DFT results

| compound | space group | method | formation energy per atom [eV per atom] |
|---|---|---|---|
| tetragonal Hf2TaC3 | I4/mmm | PET-OMAD-S (machine-learned potential) | -0.9 |